Computed values

Crystal, System, Functional, Remark, "Energy of the oxygen vacancy filling reaction with half a molecule of F2 (defect charge 0 unfilled and +1 filled, Fermi level at the conduction band minimum, negative if favoured) [eV]", "Energy of the oxygen vacancy filling reaction with half a molecule of F2 (defect charge +2 unfilled and +1 filled, Fermi level at the conduction band minimum, negative if favoured) [eV]"
single F-for-O substitution in a low-density model of amorphous InGaZnO4 at 5.24 g/cm³, O site originally coordinated by two Ga at 1.80 and 1.87 Å and one Zn at 1.95 Å, HISS, a learned potential made the glass; not checked against measurements; one site in one model, -4.28, -4.52